FeGeOsO₆ (space group P312, No. 149) was studied in r2SCAN+U, where its largest atom-resolved magnetic moment equals 4.01 Bohr magnetons, its magnetization equals 0.25 T and its energy change from FM to the most stable non-FM ordering equals 21 meV per magnetic atom.
Within r2SCAN, GdBiFe2O6 (space group Pmn21) is found to have a largest atom-resolved magnetic moment of 6.86 Bohr magnetons, a magnetization of 0.70 T and an energy change from FM to the most stable non-FM ordering of -186 meV per magnetic atom.
MnCl₂·2H₂O (space group C2/m, No. 12) was studied in r2SCAN+rVV10, where its largest atom-resolved magnetic moment equals 4.16 Bohr magnetons, its magnetization equals 0.00 T and its energy change from FM to the most stable non-FM ordering equals -7 meV per magnetic atom.
Within r2SCAN, Mn₃Ga₂O₈ (space group P1̄, No. 2) (remark: the magnetic order is undecided) is found to have a largest atom-resolved magnetic moment of 3.41 Bohr magnetons, a magnetization of 0.90 T, a modulus of the electron spin polarization P(EF) of 100 % and an energy change from FM to the most stable non-FM ordering of 1 meV per magnetic atom.
Tl2MnPdF6 (space group P4/mmm) was studied in r2SCAN+U, where its largest atom-resolved magnetic moment equals 4.13 Bohr magnetons and its energy change from FM to the most stable non-FM ordering equals -200 meV per magnetic atom.
ZnVBrCl3 (space group Pmc21) was studied in r2SCAN+U, where its largest atom-resolved magnetic moment equals 2.40 Bohr magnetons, its magnetization equals 0.00 T and its energy change from FM to the most stable non-FM ordering equals -117 meV per magnetic atom.
Cu₂CrO₄ (space group I4₁/amd, No. 141) was studied in r2SCAN, where its largest atom-resolved magnetic moment equals 1.06 Bohr magnetons, its magnetization equals 0.00 T and its modulus of the electron spin polarization P(EF) equals 100 %.
Within r2SCAN+rVV10, Tl2CuFeF6 (space group Fm-3m) is found to have a largest atom-resolved magnetic moment of 3.90 Bohr magnetons, a magnetization of 0.41 T and an energy change from FM to the most stable non-FM ordering of 1465 meV per magnetic atom.
Within r2SCAN+rVV10, EuPtBi (space group F4̄3m, No. 216) is found to have a largest atom-resolved magnetic moment of 6.61 Bohr magnetons, a magnetization of 0.00 T, a modulus of the electron spin polarization P(EF) of 0.0 % and an energy change from FM to the most stable non-FM ordering of -20 meV per magnetic atom.
CrO(OH) (space group P213) was studied in PBE, where its largest atom-resolved magnetic moment equals 2.38 Bohr magnetons, its magnetization equals 0.00 T and its energy change from FM to the most stable non-FM ordering equals -1 meV per magnetic atom.
MgMnN₂ (space group Pnma, No. 62) was studied in r2SCAN, where its largest atom-resolved magnetic moment equals 2.46 Bohr magnetons, its magnetization equals 0.00 T and its energy change from FM to the most stable non-FM ordering equals -27.3 meV per magnetic atom.
ZnCrF₇ (space group Imma, No. 74) was studied in r2SCAN+U (remark: the magnetic order is undecided), where its largest atom-resolved magnetic moment equals 0.87 Bohr magnetons, its magnetization equals 0.00 T and its energy change from FM to the most stable non-FM ordering equals 0.0 meV per magnetic atom.